Calculated properties

tetragonal TiGa3 (112) grown on orthorhombic GeAsSe (001) by r²SCAN+rVV10 → closest atomic contact across the interface 2.60 angstrom, interface dipole Δ -0.24 eV
hexagonal VB2 (10-12) grown on tetragonal HgCdTe2 (001) [zincblende (100)] by r²SCAN+rVV10 → closest atomic contact across the interface 2.55 angstrom, interface dipole Δ -0.53 eV
Pnma ZrGe(010) on C2/c Ta2O5(100) by r²SCAN+rVV10 → closest atomic contact across the interface 2.13 angstrom, interface dipole Δ -0.91 eV
NaCl-type TbAs (100) grown on cubic GaN (110) by r²SCAN+rVV10 → closest atomic contact across the interface 2.37 angstrom, interface dipole Δ -0.60 eV
P4/mmm MnPd(110) on Fm-3m CaF2(110) by r²SCAN+rVV10 → closest atomic contact across the interface 2.19 angstrom, interface dipole Δ 2.05 eV
hexagonal Ti2AlC (0001) grown on cubic ZnTe (110) by r²SCAN+rVV10 → closest atomic contact across the interface 2.63 angstrom, interface dipole Δ 0.72 eV
hexagonal Zn (0001) grown on tetragonal SnO2 (110) by r²SCAN+rVV10 → closest atomic contact across the interface 1.95 angstrom, interface dipole Δ -1.78 eV
P41212 Ti5Si4(001) on P4/nmm ThOTe(001) by r²SCAN+rVV10 → closest atomic contact across the interface 2.69 angstrom, interface dipole Δ -1.12 eV